Crystal & Case & Theory & Remark & Areal density of contacts from the film's O to the electrode's Sr [per nm²] & Shortest length of contacts from the film's O to the electrode's Sr [Å] & Mean length of contacts from the film's O to the electrode's Sr [Å] & Areal density of contacts from the film's Zr to the electrode's Sr [per nm²] & Shortest length of contacts from the film's Zr to the electrode's Sr [Å] & Mean length of contacts from the film's Zr to the electrode's Sr [Å] \\
\hline
ferroelectric orthorhombic (Pca2_1) ZrO$_{2}$ (001) film sandwiched between short-circuited SrO-terminated SrVO$_{3}$(001) electrodes & 8 cation planes thick, cubic perovskite SrVO3 strained to fit the film, abrupt single-domain model, polarization counted from cubic fluorite, at the interface that the polarization points away from & r2SCAN+rVV10 & not checked against measurements; the electrode is strained by up to 6.3% & 15.0 & 2.46 & 2.50 & 30.0 & 3.71 & 3.99 \\
a shorted capacitor of tetragonal (P4mm) PbZr0.5Ti0.5O3 (001) between SrO-ended SrIrO3(001) electrodes & 17 cation planes thick, ending in (Zr,Ti)O2, ordered alloy, cubic perovskite SrIrO3 strained to fit the film, abrupt single-domain model, at the interface that the polarization points away from & r2SCAN+rVV10 & not checked against measurements & 25.2 & 2.60 & 2.60 & 12.6 & 3.42 & 3.42 \\